Relaxed structures from a DFT study of the etch step *RuCl3 + *Cl → RuCl4(g) (the Ru is an adatom, and takes Cl from the terrace) on RuAl(110) with 4.0 Cl per nm² on its terrace

They can include metastable forms and reference structures, such as a clean host or a free molecule. Learned potentials proposed many of the starting structures, and made any amorphous part.

A slab (Al32Cl7Ru33), relaxed in r2SCAN+rVV10 with the first 32 atoms held:
72
Lattice="11.9071 0 0 -5.9535 8.4196 0 0 0 22.5" pbc="T T F"
Al 1.488 0 6
Al 4.465 0 6
Al 7.442 0 6
Al 10.419 0 6
Ru 0 2.105 6
Ru 2.977 2.105 6
Ru 5.954 2.105 6
Ru 8.93 2.105 6
Al -1.488 4.21 6
Al 1.488 4.21 6
Al 4.465 4.21 6
Al 7.442 4.21 6
Ru -2.977 6.315 6
Ru 0 6.315 6
Ru 2.977 6.315 6
Ru 5.954 6.315 6
Ru 0 0 8.105
Ru 2.977 0 8.105
Ru 5.954 0 8.105
Ru 8.93 0 8.105
Al -1.488 2.105 8.105
Al 1.488 2.105 8.105
Al 4.465 2.105 8.105
Al 7.442 2.105 8.105
Ru -2.977 4.21 8.105
Ru 0 4.21 8.105
Ru 2.977 4.21 8.105
Ru 5.954 4.21 8.105
Al -4.465 6.315 8.105
Al -1.488 6.315 8.105
Al 1.488 6.315 8.105
Al 4.465 6.315 8.105
Ru 2.961 6.308 10.127
Ru 5.982 6.297 10.108
Al 1.495 0.011 10.238
Al 4.44 0.02 10.212
Al 7.459 0.02 10.223
Al 10.423 0.009 10.181
Ru 0 2.122 10.221
Ru 2.964 2.117 10.23
Ru 5.951 2.103 10.224
Ru 8.938 2.101 10.226
Al 1.482 4.216 10.245
Al 4.465 4.181 10.198
Al 7.45 4.177 10.249
Ru -2.998 6.311 10.199
Ru 0.014 6.331 10.184
Al -1.495 4.219 10.25
Al 4.512 6.308 11.947
Al 10.417 1.994 12.212
Al 1.486 2.221 12.24
Al 7.356 6.248 12.189
Al 1.535 6.308 12.171
Al -1.51 6.366 12.158
Al 4.44 2.07 12.259
Al 7.461 2.07 12.259
Ru 5.948 8.325 12.312
Ru -0.001 8.417 12.278
Ru -2.954 4.23 12.396
Ru 5.922 4.172 12.428
Ru -0.041 4.276 12.369
Ru 3.026 8.327 12.448
Ru -3.035 8.398 12.424
Ru 2.998 4.273 12.453
Cl 0.096 6.463 14.049
Cl 1.344 0.901 14.143
Cl -3.117 6.288 14.085
Cl -1.439 3.215 14.153
Ru 4.356 6.058 14.2
Cl 2.745 4.386 14.792
Cl 5.956 4.474 14.774
Cl 3.084 7.917 14.784

A slab (Al32Cl7Ru33), relaxed in r2SCAN+rVV10 with the first 32 atoms held:
72
Lattice="11.9071 0 0 -5.9535 8.4196 0 0 0 22.5" pbc="T T F"
Al 1.488 0 6
Al 4.465 0 6
Al 7.442 0 6
Al 10.419 0 6
Ru 0 2.105 6
Ru 2.977 2.105 6
Ru 5.954 2.105 6
Ru 8.93 2.105 6
Al -1.488 4.21 6
Al 1.488 4.21 6
Al 4.465 4.21 6
Al 7.442 4.21 6
Ru -2.977 6.315 6
Ru 0 6.315 6
Ru 2.977 6.315 6
Ru 5.954 6.315 6
Ru 0 0 8.105
Ru 2.977 0 8.105
Ru 5.954 0 8.105
Ru 8.93 0 8.105
Al -1.488 2.105 8.105
Al 1.488 2.105 8.105
Al 4.465 2.105 8.105
Al 7.442 2.105 8.105
Ru -2.977 4.21 8.105
Ru 0 4.21 8.105
Ru 2.977 4.21 8.105
Ru 5.954 4.21 8.105
Al -4.465 6.315 8.105
Al -1.488 6.315 8.105
Al 1.488 6.315 8.105
Al 4.465 6.315 8.105
Ru 6.006 6.324 10.146
Al 10.426 0.003 10.221
Ru 0.005 2.09 10.234
Ru 3.003 2.136 10.195
Ru 5.945 2.1 10.218
Ru 8.914 2.075 10.184
Al -1.481 4.179 10.226
Al 1.468 4.215 10.236
Al 4.475 4.226 10.215
Al 7.432 4.177 10.201
Ru -2.982 6.302 10.187
Ru -0.016 6.311 10.182
Ru 2.948 6.314 10.163
Al -1.515 8.416 10.2
Al 1.493 8.411 10.233
Al 1.516 0.023 10.251
Al 4.526 6.365 11.977
Al 10.348 1.992 12.205
Al 1.572 2.169 12.206
Al 7.477 6.244 12.192
Al -1.501 6.339 12.178
Al 1.388 6.342 12.212
Ru 5.865 0.022 12.281
Al 7.459 2.059 12.265
Al 4.429 2.258 12.267
Ru 8.929 4.121 12.294
Ru -0.067 4.176 12.4
Ru 5.976 4.239 12.43
Ru 2.949 4.329 12.429
Ru -5.874 8.416 12.418
Ru 3.028 0.037 12.45
Ru 2.971 8.327 12.474
Cl 0.035 2.115 14.099
Cl 4.58 0.921 14.224
Cl -1.629 5.103 14.153
Ru 4.306 6.052 14.232
Cl -4.408 7.471 14.171
Cl 2.756 4.378 14.79
Cl 5.948 4.481 14.769
Cl 2.927 7.836 14.82

A slab (Al32Cl7Ru33), relaxed in r2SCAN+rVV10 with the first 32 atoms held:
72
Lattice="11.9071 0 0 -5.9535 8.4196 0 0 0 22.5" pbc="T T F"
Al 1.488 0 6
Al 4.465 0 6
Al 7.442 0 6
Al 10.419 0 6
Ru 0 2.105 6
Ru 2.977 2.105 6
Ru 5.954 2.105 6
Ru 8.93 2.105 6
Al -1.488 4.21 6
Al 1.488 4.21 6
Al 4.465 4.21 6
Al 7.442 4.21 6
Ru -2.977 6.315 6
Ru 0 6.315 6
Ru 2.977 6.315 6
Ru 5.954 6.315 6
Ru 0 0 8.105
Ru 2.977 0 8.105
Ru 5.954 0 8.105
Ru 8.93 0 8.105
Al -1.488 2.105 8.105
Al 1.488 2.105 8.105
Al 4.465 2.105 8.105
Al 7.442 2.105 8.105
Ru -2.977 4.21 8.105
Ru 0 4.21 8.105
Ru 2.977 4.21 8.105
Ru 5.954 4.21 8.105
Al -4.465 6.315 8.105
Al -1.488 6.315 8.105
Al 1.488 6.315 8.105
Al 4.465 6.315 8.105
Ru 2.957 6.31 10.126
Ru 5.999 6.329 10.113
Al 1.519 0.034 10.24
Al 4.456 0.015 10.236
Al 10.409 0.008 10.195
Ru -0.009 2.096 10.219
Ru 2.983 2.129 10.225
Ru 5.949 2.109 10.236
Ru 8.934 2.092 10.22
Al -1.483 4.205 10.239
Al 1.463 4.207 10.245
Al 4.478 4.211 10.205
Al 7.44 4.189 10.205
Ru -2.995 6.318 10.154
Ru -0.011 6.322 10.204
Al 7.433 0.008 10.256
Al 4.512 6.334 11.938
Al 10.444 1.943 12.241
Al 1.483 2.194 12.221
Al 4.455 2.236 12.238
Al -4.415 6.261 12.183
Al -1.596 6.322 12.173
Al 1.496 6.327 12.159
Al 7.44 2.03 12.255
Ru 8.923 4.202 12.329
Ru -0.063 4.242 12.408
Ru 2.976 4.3 12.428
Ru 5.997 4.269 12.422
Ru -5.873 8.349 12.362
Ru -0.077 8.378 12.372
Ru 3.01 8.322 12.45
Ru -3.04 8.412 12.543
Cl -0.007 6.302 14.056
Cl 4.532 0.993 14.182
Cl -1.57 3.269 14.155
Ru 4.355 6.15 14.197
Cl -4.645 7.979 14.377
Cl 2.837 4.446 14.786
Cl 6.027 4.605 14.755
Cl 2.991 7.939 14.796

A slab (Al32Cl7Ru33, net moment 1.9 μB), relaxed in r2SCAN+rVV10 with the first 32 atoms held:
72
Lattice="11.9071 0 0 -5.9535 8.4196 0 0 0 22.5" pbc="T T F"
Al 1.488 0 6
Al 4.465 0 6
Al 7.442 0 6
Al 10.419 0 6
Ru 0 2.105 6
Ru 2.977 2.105 6
Ru 5.954 2.105 6
Ru 8.93 2.105 6
Al -1.488 4.21 6
Al 1.488 4.21 6
Al 4.465 4.21 6
Al 7.442 4.21 6
Ru -2.977 6.315 6
Ru 0 6.315 6
Ru 2.977 6.315 6
Ru 5.954 6.315 6
Ru 0 0 8.105
Ru 2.977 0 8.105
Ru 5.954 0 8.105
Ru 8.93 0 8.105
Al -1.488 2.105 8.105
Al 1.488 2.105 8.105
Al 4.465 2.105 8.105
Al 7.442 2.105 8.105
Ru -2.977 4.21 8.105
Ru 0 4.21 8.105
Ru 2.977 4.21 8.105
Ru 5.954 4.21 8.105
Al -4.465 6.315 8.105
Al -1.488 6.315 8.105
Al 1.488 6.315 8.105
Al 4.465 6.315 8.105
Ru 2.959 6.309 10.128
Ru 6 6.329 10.115
Al 1.519 0.036 10.242
Al 4.457 0.016 10.236
Al 10.409 0.009 10.195
Ru -0.009 2.098 10.219
Ru 2.985 2.13 10.227
Ru 5.95 2.109 10.24
Ru 8.931 2.092 10.224
Al -1.485 4.202 10.234
Al 1.466 4.209 10.245
Al 4.48 4.212 10.206
Al 7.442 4.188 10.187
Ru -2.994 6.318 10.158
Ru -0.014 6.32 10.208
Al 7.432 0.004 10.256
Al 4.516 6.337 11.939
Al 10.436 1.951 12.241
Al 1.483 2.204 12.219
Al 4.46 2.24 12.241
Al -4.42 6.29 12.178
Al -1.608 6.322 12.18
Al 1.497 6.326 12.158
Al 7.439 2.01 12.254
Ru -0.073 4.245 12.4
Ru 8.887 4.207 12.35
Ru 2.987 4.303 12.435
Ru 6.027 4.272 12.432
Ru -5.877 8.357 12.366
Ru -0.083 8.373 12.372
Ru 3.011 8.32 12.456
Ru 2.91 0 12.562
Cl -0.014 6.301 14.052
Cl 4.546 0.997 14.187
Cl -1.569 3.276 14.159
Ru 4.345 6.162 14.198
Cl -4.663 8.12 14.401
Cl 2.843 4.44 14.794
Cl 6.034 4.636 14.768
Cl 2.981 7.944 14.8

A slab (Al32Cl3Ru32, net moment 1.1 μB), relaxed in r2SCAN+rVV10 with the first 32 atoms held:
67
Lattice="11.9071 0 0 -5.9535 8.4196 0 0 0 22.5" pbc="T T F"
Al 1.488 0 6
Al 4.465 0 6
Al 7.442 0 6
Al 10.419 0 6
Ru 0 2.105 6
Ru 2.977 2.105 6
Ru 5.954 2.105 6
Ru 8.93 2.105 6
Al -1.488 4.21 6
Al 1.488 4.21 6
Al 4.465 4.21 6
Al 7.442 4.21 6
Ru -2.977 6.315 6
Ru 0 6.315 6
Ru 2.977 6.315 6
Ru 5.954 6.315 6
Ru 0 0 8.105
Ru 2.977 0 8.105
Ru 5.954 0 8.105
Ru 8.93 0 8.105
Al -1.488 2.105 8.105
Al 1.488 2.105 8.105
Al 4.465 2.105 8.105
Al 7.442 2.105 8.105
Ru -2.977 4.21 8.105
Ru 0 4.21 8.105
Ru 2.977 4.21 8.105
Ru 5.954 4.21 8.105
Al -4.465 6.315 8.105
Al -1.488 6.315 8.105
Al 1.488 6.315 8.105
Al 4.465 6.315 8.105
Al 1.497 0.008 10.171
Al 7.426 0.003 10.198
Al 10.423 -0.001 10.185
Ru -0.004 2.111 10.212
Ru 2.977 2.104 10.199
Ru 5.95 2.098 10.212
Ru 8.931 2.107 10.199
Al -1.486 4.211 10.243
Al 1.472 4.207 10.198
Al 4.47 4.21 10.185
Al 7.45 4.202 10.172
Ru -3 6.315 10.169
Ru 0 6.315 10.221
Ru 3.003 6.315 10.159
Ru 5.951 6.315 10.187
Al -1.486 8.418 10.243
Al 10.431 1.98 12.233
Al 4.477 2.23 12.233
Al -1.577 6.315 12.18
Al 1.538 6.315 12.192
Al 7.436 2.058 12.25
Al 1.483 2.152 12.25
Ru 2.974 4.256 12.271
Ru 6.016 4.256 12.275
Al -4.413 6.314 12.275
Al 4.483 6.315 12.287
Ru -5.89 8.374 12.275
Ru 2.974 8.374 12.271
Ru -0.003 4.237 12.429
Ru 8.887 4.217 12.367
Ru -3.022 8.411 12.367
Ru -0.003 8.392 12.429
Cl 0.09 6.314 14.104
Cl 4.396 0.883 14.158
Cl -1.557 3.327 14.159

A slab (Al32Cl7Ru33, net moment 1.4 μB), relaxed in r2SCAN+rVV10 with the first 32 atoms held:
72
Lattice="11.9071 0 0 -5.9535 8.4196 0 0 0 22.5" pbc="T T F"
Al 1.488 0 6
Al 4.465 0 6
Al 7.442 0 6
Al 10.419 0 6
Ru 0 2.105 6
Ru 2.977 2.105 6
Ru 5.954 2.105 6
Ru 8.93 2.105 6
Al -1.488 4.21 6
Al 1.488 4.21 6
Al 4.465 4.21 6
Al 7.442 4.21 6
Ru -2.977 6.315 6
Ru 0 6.315 6
Ru 2.977 6.315 6
Ru 5.954 6.315 6
Ru 0 0 8.105
Ru 2.977 0 8.105
Ru 5.954 0 8.105
Ru 8.93 0 8.105
Al -1.488 2.105 8.105
Al 1.488 2.105 8.105
Al 4.465 2.105 8.105
Al 7.442 2.105 8.105
Ru -2.977 4.21 8.105
Ru 0 4.21 8.105
Ru 2.977 4.21 8.105
Ru 5.954 4.21 8.105
Al -4.465 6.315 8.105
Al -1.488 6.315 8.105
Al 1.488 6.315 8.105
Al 4.465 6.315 8.105
Al 1.477 0.003 10.231
Al 7.438 0 10.195
Al 10.419 0.017 10.229
Ru 0 2.105 10.248
Ru 2.996 2.095 10.174
Ru 5.954 2.105 10.209
Ru 8.911 2.115 10.174
Al -1.477 4.207 10.231
Al 1.488 4.193 10.229
Al 4.468 4.21 10.195
Al 7.435 4.228 10.206
Ru -2.977 6.315 10.154
Ru 0.011 6.313 10.218
Ru 2.977 6.315 10.154
Ru 5.943 6.316 10.218
Al -1.481 8.402 10.206
Al 1.585 2.059 12.212
Al 7.437 2.056 12.216
Al 4.471 2.154 12.216
Al 10.322 2.151 12.212
Al -1.524 6.205 12.185
Al 1.533 6.284 12.165
Al 4.42 6.345 12.165
Al -4.429 6.424 12.185
Ru 8.839 4.267 12.322
Ru -2.886 8.363 12.322
Ru 8.858 0.012 12.352
Ru 11.863 0.023 12.384
Ru 0.045 4.186 12.383
Ru 3.049 4.198 12.352
Ru 5.991 4.242 12.375
Ru -0.037 8.387 12.374
Cl 0 2.105 14.083
Cl 4.501 0.859 14.194
Cl 7.407 3.35 14.194
Ru 2.977 6.315 14.28
Cl 0.599 5.865 14.404
Cl 5.355 6.764 14.404
Cl 8.585 0.17 14.706
Cl 3.32 4.04 14.707

A slab (Al32Cl7Ru33, net moment 2 μB), relaxed in r2SCAN+rVV10 with the first 32 atoms held:
72
Lattice="11.9071 0 0 -5.9535 8.4196 0 0 0 22.5" pbc="T T F"
Al 1.488 0 6
Al 4.465 0 6
Al 7.442 0 6
Al 10.419 0 6
Ru 0 2.105 6
Ru 2.977 2.105 6
Ru 5.954 2.105 6
Ru 8.93 2.105 6
Al -1.488 4.21 6
Al 1.488 4.21 6
Al 4.465 4.21 6
Al 7.442 4.21 6
Ru -2.977 6.315 6
Ru 0 6.315 6
Ru 2.977 6.315 6
Ru 5.954 6.315 6
Ru 0 0 8.105
Ru 2.977 0 8.105
Ru 5.954 0 8.105
Ru 8.93 0 8.105
Al -1.488 2.105 8.105
Al 1.488 2.105 8.105
Al 4.465 2.105 8.105
Al 7.442 2.105 8.105
Ru -2.977 4.21 8.105
Ru 0 4.21 8.105
Ru 2.977 4.21 8.105
Ru 5.954 4.21 8.105
Al -4.465 6.315 8.105
Al -1.488 6.315 8.105
Al 1.488 6.315 8.105
Al 4.465 6.315 8.105
Al 4.44 0.005 10.203
Al 7.465 0.018 10.168
Al 10.424 0.002 10.239
Ru 2.967 2.093 10.207
Ru 5.954 2.105 10.183
Ru 8.94 2.117 10.207
Al 1.483 4.208 10.239
Al 4.442 4.192 10.169
Al 7.467 4.205 10.203
Ru -2.977 6.315 10.195
Ru 0.027 6.33 10.182
Ru 2.977 6.315 10.154
Ru 5.927 6.3 10.182
Ru 0 2.105 10.254
Al -1.472 4.219 10.253
Al -4.481 8.411 10.254
Ru 5.996 0.061 12.233
Al 4.439 2.025 12.237
Al 10.401 1.983 12.217
Al 1.506 2.227 12.217
Al 7.468 2.185 12.237
Ru 5.912 4.149 12.234
Al 7.402 6.226 12.152
Al 1.532 6.288 12.172
Al 4.422 6.341 12.172
Al -1.448 6.404 12.151
Ru 3.087 4.214 12.368
Ru -2.931 4.253 12.393
Ru 0 4.29 12.446
Ru 5.954 8.339 12.446
Ru -3.023 8.376 12.394
Ru 2.867 8.415 12.368
Cl -2.976 6.315 14.09
Cl 1.476 1.027 14.157
Cl -1.477 3.183 14.157
Ru 2.977 6.315 14.307
Cl 0.634 5.82 14.442
Cl 5.32 6.809 14.442
Cl 8.517 0.159 14.73
Cl 3.39 4.051 14.731

A slab (Al32Cl7Ru33, net moment 1.8 μB), relaxed in r2SCAN+rVV10 with the first 32 atoms held:
72
Lattice="11.9071 0 0 -5.9535 8.4196 0 0 0 22.5" pbc="T T F"
Al 1.488 0 6
Al 4.465 0 6
Al 7.442 0 6
Al 10.419 0 6
Ru 0 2.105 6
Ru 2.977 2.105 6
Ru 5.954 2.105 6
Ru 8.93 2.105 6
Al -1.488 4.21 6
Al 1.488 4.21 6
Al 4.465 4.21 6
Al 7.442 4.21 6
Ru -2.977 6.315 6
Ru 0 6.315 6
Ru 2.977 6.315 6
Ru 5.954 6.315 6
Ru 0 0 8.105
Ru 2.977 0 8.105
Ru 5.954 0 8.105
Ru 8.93 0 8.105
Al -1.488 2.105 8.105
Al 1.488 2.105 8.105
Al 4.465 2.105 8.105
Al 7.442 2.105 8.105
Ru -2.977 4.21 8.105
Ru 0 4.21 8.105
Ru 2.977 4.21 8.105
Ru 5.954 4.21 8.105
Al -4.465 6.315 8.105
Al -1.488 6.315 8.105
Al 1.488 6.315 8.105
Al 4.465 6.315 8.105
Ru -2.966 6.319 10.147
Ru 2.989 6.325 10.141
Al 1.481 0.005 10.235
Al 4.459 0.024 10.223
Al 7.437 0.016 10.211
Al 10.44 0.009 10.242
Ru 0.004 2.111 10.232
Ru 2.966 2.127 10.206
Ru 8.938 2.09 10.2
Al -1.474 4.201 10.179
Al 1.473 4.217 10.205
Al 4.478 4.211 10.239
Al 7.432 4.201 10.203
Ru -0.037 6.326 10.153
Ru 5.963 6.319 10.207
Ru 5.957 2.092 10.261
Al 1.463 6.305 11.998
Al 1.476 2.231 12.242
Ru -2.904 4.174 12.235
Al -4.375 6.238 12.189
Al -1.544 6.343 12.2
Al 4.462 6.313 12.172
Al 10.43 2.01 12.26
Al 4.421 2.129 12.253
Al 7.496 2.082 12.267
Ru 5.982 4.218 12.335
Ru -3.005 8.409 12.323
Ru -0.07 4.258 12.445
Ru 2.962 4.284 12.416
Ru -5.895 8.371 12.409
Ru -0.039 8.355 12.431
Ru 2.952 8.363 12.404
Cl 5.993 6.271 14.071
Cl 1.537 0.934 14.169
Cl 6.048 2.516 14.165
Ru 1.374 6.032 14.302
Cl -0.399 7.545 14.686
Cl -0.136 4.294 14.778
Cl 3.054 4.45 14.753
Cl 2.902 7.818 14.751
